First-principles data

m-ZrO2, interstitial fluorine atom paired with a niobium substitutional on zirconium, charge -2, spin 1, about C1 symmetry, nucleus: Zr with 7 O at 2.03 to 2.30 Å, 3.39 Å from the atom with the most spin; DD-PBE0 on HSE06 geometries (remark: hardly checked against measurements for such a metal; the isotropic part lacks core polarization); ⁹¹Zr anisotropic hyperfine coupling constant b (A∥ = a + 2b): 0.23 MHz